At the PBEsol level, NaBeSb (space group P63/mmc) shows a min. optical phonon freq. at Γ (imag. as negative) of 48.90 cm⁻¹.